Computed values

crystal; symmetry; theory; distance to the next valence band [eV]
C13H13N5O; P-1, triclinic; r²SCAN+rVV10; 0.00
RuFeNb2As2; Pm, monoclinic; r2SCAN meta-GGA; 0.04
Bi2RaLi4; R-3m, rhombohedral; r²SCAN+rVV10; 0.00
ordered Mg0.5Zn0.5SO4; P21/c, monoclinic; r2SCAN meta-GGA; 0.00
ordered K0.75Na0.25Se; Immm, orthorhombic; r²SCAN+rVV10; 0.06
Hf2CoRhSb2; Pm; r2SCAN meta-GGA; 0.01
LiVO5Te; P212121, orthorhombic; r2SCAN meta-GGA; 0.03
LiKO; Pnma, orthorhombic; r2SCAN meta-GGA; 0.00
Al2MgSe4; P-42m, tetragonal; r²SCAN+rVV10; 0.00
C14H16CdN2O6S; C2/c, monoclinic; r²SCAN+rVV10; 0.11
K2Na3P3O10; C2/c; r2SCAN meta-GGA; 0.00
InRb3Sb2; Ibam, orthorhombic; r²SCAN+rVV10; 0.01
GaMgAgF6; P-31c, trigonal; r2SCAN meta-GGA; 0.00
Mg2Ba2Sb2O; P63/mmc, hexagonal; r²SCAN+rVV10; 0.00
ordered Ca2ZnGe1.25Si0.75O7; P1, triclinic; r2SCAN meta-GGA; 0.01
Na2Sb4O7; C2/c, monoclinic; r2SCAN meta-GGA; 0.02